Computed values

the (100) BaSF surface (C2/m) (11.7 Å film) was studied in DFT-HSE06, where its ionisation energy equals 3.85 eV.
the (010) Ba₄Bi₂S surface (C2/m) (9.6 Å film) was studied in WC, where its ionisation energy equals 1.43 eV.
Within HISS+SOC, the (100) PbSe₂ surface (I4/mcm) (12.8 Å film) is found to have an ionisation energy of 5.28 eV.
Within DFT-HSE06, a (010) film of Rb2NiS2 (about 11 Å thick (on the ordered crystal's own axes), with O for the outermost S) is found to have an ionisation energy of 2.94 eV.
Within DFT-r2SCAN, Sb substituting for P (site 2 of 5) in a sheet of AsP5 (1 in 25) (remark: doubtful) is found to have an ionisation energy of 5.21 eV.
The (101) surface of alpha-CuAlBr4 (P-42c) (5.0 Å film) was studied in DFT-PBEsol, where its ionisation energy equals 6.00 eV.
Within DFT-PBEsol, the (010) Cd₅SSeTe₃ surface (Cm) (6.7 Å film) is found to have an ionisation energy of 5.45 eV.
Within r²SCAN+D3(BJ), a sheet of BiSbSeTe2 (R-3m) (3 layers) (remark: doubtful) is found to have an ionisation energy of 5.01 eV.
the (010) SrO₃ surface (Aea2) (12.9 Å film) was studied in DFT-HSE06, where its ionisation energy equals 5.42 eV.
Within DFT-r2SCAN, the (112̄0) NiCuF₆ surface (R3̄) (4.9 Å film) is found to have an ionisation energy of 9.60 eV.
Within HISS, the (100) surface of AgCd2GaSe4 (I-42m) (6.0 Å film) is found to have an ionisation energy of 6.66 eV.
Within HISS, the (100) Zr₂N₂O surface (I4/mmm) (10.0 Å film) is found to have an ionisation energy of 5.63 eV.
A 2D sheet of Mg₂MnI₆ was studied in DFT-r2SCAN, where its ionisation energy equals 6.33 eV.
Within DFT-HSE06, the (112̄0) Ga₄BP₅ surface (R3m) (5.6 Å film) is found to have an ionisation energy of 5.35 eV.
A 2D sheet of Zr₂TiS₄Se₂ (Cm) (1 layer) was studied in DFT (LDA), where its ionisation energy equals 6.06 eV.
The (11-20) surface of HgZnO2 (R-3m) (6.4 Å film) was studied in DFT-r2SCAN, where its ionisation energy equals 5.93 eV.
A 2D sheet of RhPoBr (C2/m) (1 layer) was studied in r²SCAN+rVV10, where its ionisation energy equals 5.29 eV.
A sheet of HfSn2PtSe8 (Cm) (1 layer) was studied in r²SCAN+D3(BJ), where its ionisation energy equals 5.97 eV.
the (010) Cs₂AgVS₄ surface (Fddd) (13.9 Å film) was studied in DFT-PBEsol, where its ionisation energy equals 4.45 eV.
the (001) monoclinic wolframite-type CuWO₄ surface (10.0 Å film) was studied in DFT-PBEsol (remark: not the ground state), where its ionisation energy equals 7.09 eV.
Within optPBE-vdW, the (110) BaCa₃Ge₂ surface (Pmc2₁) (13.0 Å film) is found to have an ionisation energy of 2.69 eV.
Within DFT-r2SCAN, the (010) surface of Mg2Pb2Se3Te (P1) (10.4 Å film) (remark: doubtful: the cell's symmetry or starting geometry may have kept it from a lower structure) is found to have an ionisation energy of 4.99 eV.
Within r²SCAN+D3(BJ)-ATM, a 2D sheet of Cu₂HfSe₃ (P2₁/m) (2 layers) is found to have an ionisation energy of 4.95 eV.
Within r²SCAN+SOC, the (112̄0) In₅NAs₃Sb surface (R3m) (6.3 Å film) is found to have an ionisation energy of 5.06 eV.